Simulation summary

1. amorphous In-Ga-Zn-O (In:Ga:Zn = 2:1:2), O atom (bonded to 1 In, 1 Ga and 2 Zn; 2.44 Å from the defect) at interstitial H (charge -1; as H on metal; nearest metals Ga at 1.7 Å, Ga at 1.8 Å, In at 2.7 Å, Zn at 3.0 Å and Ga at 3.3 Å): LAK on r²SCAN geometries (remark: such values missed their lab check; a learned potential made the glass; usually not the lowest form at this charge) quadrupole coupling C_Q of ¹⁷O -2.30 MHz
2. gas-phase dissociative ionization e⁻ + BCl(NEtMe) → BCl⁺ + NEtMe + 2 e⁻: PBE0-D3(BJ)//ωB97X-D3(BJ) (remark: not checked against measurements) thermochemical threshold energy at 0 K 13.56 eV
3. reaction TiCpCl2* + AlH(CH3)2Cl* → TiHCpCl2* + Al(CH3)2Cl* on Al-terminated Al3Ti(110): rev-vdW-DF2 (remark: a much lower path may exist) Al-H distance in the transition state (breaking bond) 2.01 Å, Ti-H distance in the transition state (forming bond) 2.54 Å, magnitude of the transition state's imaginary frequency (rigid slab) 187 cm-1, net Bader charge on the adsorbate in the transition state -1.46 e, zero-point correction to the forward barrier -0.03 eV
4. gaseous SiEt(OMe)3, name: ethyltrimethoxysilane: ωB97M-V without VV10//ωB97X-D3(BJ) (remark: not checked against measurements) mean static electronic polarizability 14.5 Å³
5. Zn at the Σ9 (221)[1-10] symmetric tilt grain boundary in bcc Mo, substituting for Mo, 3.36 solute atoms per nm²: r²SCAN + Landauer transport (remark: this method missed its lab check on pure metals' clean boundaries; may not be converged) specific resistance added to the clean boundary's 0.156 fΩ m², specific resistance 1.05 fΩ m², mean electron reflection probability 55.7 %, Landauer conductance per area 0.5306 ×10¹⁵ S/m²
6. S-doped InP (F-43m, 6.1×10²⁰ cm⁻³, 3.12% of P sites substituted), ordered neutral dopants, r2SCAN+rVV10 lattice parameters of the pristine host, spin-orbit coupling neglected: TASK on r²SCAN geometries (remark: not checked against measurements) band velocity relative to the undoped band's (corrected for the array's band folding, at the Fermi surface) 1.03, spectral weight kept by the unfolded band (at the Fermi surface) 96 %, share of the band on S (at the Fermi surface) 2.0 %, share of the band on the replaced atom before doping (at the Fermi surface) 1.4 %
7. amorphous SiO2 with 4.1 OH per nm², (2,4-dimethylpentadienyl)(ethylcyclopentadienyl)ruthenium adsorbed on a full inhibitor layer of (dimethylamino)trimethylsilane (bound by SiMe3(NMe2) + H* → SiC3H9* + C2H7N; 2.8 per nm²), 1.45 nm² cell: r²SCAN+rVV10 (remark: not checked against measurements; one patch of a glass that a learned potential made; the slab has a lower form) molecular adsorption energy (negative if bound) -0.58 eV
8. S in place of one Ir atom 0.6 Å below the Si-terminated IrSi(011) surface, axes b < a < c, S relaxes off the site: r²SCAN+rVV10 on rescaled rev-vdW-DF2 geometries (remark: the same calculation in rev-vdW-DF2 missed its lab check on pure metals; reference state: a whole plane shifted sideways, so it may depend on the slab's size) segregation energy (from the like site 3.5 Å deep, negative if this site is favored) -1.98 eV